TASK gives interstitial H near the interface of Al2O3 on Ge(001) (1.8 Å into the amorphous Al2O3 from interface 1, the upper (001) face of Ge against Al2O3, bonded to 1 O at charge +1, bonded to 1 O at charge -1) (remark: one site in one model; shallow levels aren't counted; the H stays a proton, with its electrons on the stack's own atoms) a q(E$_F$ = E$_{VBM}$), Ge of 1 e and an equilibrium charge state at E$_F$ = E$_C$ in Ge of -1 e.